DFT results

Q: What does r2SCAN meta-GGA give for beta-dicalcium silicate [P2₁/c]?
A: The highest vibration at Γ, without the longitudinal shift is 992 cm⁻¹, the share of the strongest infrared line between 770 and 1250 cm⁻¹ in the strength of all is 15 %, the strength of the strongest infrared line between 770 and 1250 cm⁻¹ is 718 km/mol per formula unit and the strength per volume of all the infrared lines between 770 and 1250 cm⁻¹ is 27.06 km/mol per Å³.